Computed values

[LAK on r2SCAN geometries] a-InGaZnO4 obtained at a quenching rate of 270 K ps⁻¹, O atom (bonded to 2 In, 1 Ga and 1 Zn at 1.89 to 2.33 Å), defect-free, quenched sample 4 (remark: such values missed their lab check; a learned potential made the glass): ¹⁷O quadrupole coupling constant (C_Q) = 3.02 MHz